DFT results

## LiHTe (space group Pmc21, No. 26), (100)-plane biaxial strain: +2.25%
rev-vdW-DF2 results
hole effective mass (harmonic mean over directions): 0.501 m0
strain energy: 1.905 meV atom⁻¹
mean in-plane stress σ∥ (positive = tensile): 0.608 GPa

## GaAl2P3 (space group Cc), +2% uniaxial strain along [100]
DFT-r2SCAN results
hole effective mass (harmonic mean over directions): 0.325 m0
strain energy: 3.528 meV atom⁻¹
axial stress under uniaxial loading (tensile positive): 2.813 GPa